First-principles data

| Compound | Space group | Case | Method | Remark | Result | measured |
|---|---|---|---|---|---|---|
| YAl2 | P6/mmm | +1% biaxial strain in the (0001) plane | DFT-PBEsol | without LO-TO splitting | highest phonon wavenumber at q = 0 (without LO–TO splitting) 350 cm-1 | - |
| CaFeOSe | P21 | - | DFT-PBEsol | - | V/N 18.0 Å^3/atom | - |
| CuIn3Sb2Te2 | P-4m2 | -3% uniaxial strain along [100] | HISS | - | theoretical E_gap 0.82 eV | - |
| γ-cesium lead iodide | Pnma | (001)-plane biaxial strain: -0.5% | DFT-PBEsol | - | E(ε) − E(0) 0.161 meV per atom; mean biaxial stress (tension positive) -0.121 GPa | - |
| InBiO2 | P63/mmc | (11-20) plane strained biaxially by -3.6%, remaining dimensions unchanged | DFT (r2SCAN) | - | lowest zone-center optical phonon frequency (negative if imaginary) 18.73 cm-1 | - |
| Ba2ScAsO6 | Fm-3m | - | SOGGA | - | bulk modulus K 163 GPa | - |
| Na2In3BrCl4 | C2/m | - | DFT-PBEsol | - | average high-frequency dielectric constant 4.797; n∞ (orientational average) 2.190 | - |
| HfZrAu8 | P4/m | - | hybrid DFT (HSE06) | - | V/N 17.9 Å^3/atom | - |
| Ag2ZnGeS4 | I-42m | - | hybrid DFT (HSE06) | - | bulk modulus K 62 GPa | - |
| Cd3Hg2Se5 | R3m | (10-10)-plane biaxial strain: -1% | PET-OMat-S (machine-learned potential) | without LO-TO splitting | highest phonon wavenumber at q = 0 (without LO–TO splitting) 181 cm-1 | - |
| Sn5SSe3Te | R3m | - | DFT (LDA) | - | formation enthalpy -0.37 eV per atom | - |
| Mg2YAu2 | I4/mmm | - | MACE-MPA-0 (machine-learned potential) | - | lowest zone-center optical phonon frequency (negative if imaginary) 57.38 cm-1 | - |
| Y2RuNiZn | Imm2 | - | DFT (r2SCAN) | - | V/N 19.1 Å^3/atom | - |
| MnPt2Ga | P4/mmm | - | PBEsol+SOC | not the ground state | density of states N(E) averaged over approximately EF ± 0.2 eV 0.310 states/eV per atom; highest spin magnetic moment among all atomic sites 3.690 Bohr magnetons; largest orbital moment magnitude on any atom 0.042 Bohr magnetons | - |
| TiPt3 | I4/mmm | - | DFT-PBEsol | without LO-TO splitting | highest phonon wavenumber at q = 0 (without LO–TO splitting) 194 cm-1 | - |
| Ti3AlCo4 | Im-3m | - | AM05 | doubtful: it includes the strain energy of another functional's geometry | excess enthalpy over a mechanical mixture of Pm-3m TiCo and Pm-3m AlCo -34.06 meV per atom | - |
| SrGaBS4 | P4/nbm | - | hybrid DFT (HSE06) | - | bulk modulus K 40 GPa | - |
| Co3Ge | Pm-3m | - | SevenNet-0 (machine-learned potential) | - | V/N 11.4 Å^3/atom | - |
| Ba2LaZrO6 | C2/m | - | DFT-PBEsol | without LO-TO splitting | highest phonon wavenumber at q = 0 (without LO–TO splitting) 673 cm-1 | - |
| Nb3Pd2 | I4/mmm | -1.5% biaxial strain in the (001) plane | TPSS | - | density of states N(E) averaged over approximately EF ± 0.2 eV 0.717 states/eV per atom | - |
| Y2AlN3 | Immm | (010)-plane biaxial strain: +0.8% | DFT-PBEsol | - | theoretical lowest direct band-gap energy E_dir 1.051 eV | - |
| BePbPAs | I212121 | - | DFT (r2SCAN) | - | bulk modulus K 65 GPa | - |
| beta-molybdenum disilicide | - | - | MS0 | - | theoretical E_gap 0.25 eV | - |
| As3BN4 | P-43m | on the lattice of In3BN4 | DFT-PBEsol | - | lowest zone-center optical phonon frequency (negative if imaginary) -209.9 cm-1 | - |
| Zr2HgI2Br2 | C2/m | - | PET-OMAD-S (machine-learned potential) | - | formation enthalpy -1.06 eV per atom | - |
| TlSnCl3 | R-3 | - | DFT (LDA) | - | V/N 28.9 Å^3/atom | - |
| La6InAgZn4 | I4/mmm | - | DFT (r2SCAN) | - | ρ 6.639 g/cc; mean nearest-neighbor separation 3.267 angstrom; unit-cell parameter a 5.367 angstrom; unit-cell edge length c 22.88 angstrom; average distance from the La site to its first coordination shell 3.471 angstrom | - |
| TiWRu2 | Cmcm | - | WC | - | density of states N(E) averaged over approximately EF ± 0.2 eV 0.956 states/eV per atom | - |
| 2H-tin disulfide | - | [11-20] axis strained uniaxially by +0.8% | HSE06+D3(BJ) | - | theoretical lowest direct band-gap energy E_dir 2.760 eV | unstrained SnS2 (CdI2 type, P-3m1): smallest direct gap = 2.88 eV (single crystal, forbidden direct transitions, optical absorption) |
| Hg3ZnSTe3 | Amm2 | - | PET-OMat-S (machine-learned potential) | - | bulk modulus K 38 GPa | - |
| YScIn2N4 | Pmm2 | - | LAK | doubtful | direction-averaged hole mass mh (harmonic mean) 0.682 m₀ | - |
| HfNbF6 | Fm-3m | - | MACE-MPA-0 (machine-learned potential) | - | lowest zone-center optical phonon frequency (negative if imaginary) 52.62 cm-1 | - |